First-principles data

With HSE06@PBE, we obtain for Y2O3 (R-3c) a calculated lowest direct band-gap energy E$_{dir}$ of 6.299 eV. Measurements on Y2O3 (cubic, Ia-3) find a band gap of 5.6 eV.
With HSE06 hybrid DFT, we obtain for a freestanding sheet of BN (+3% biaxial strain in its plane) a valence band maximum below the vacuum level of 6.74 eV.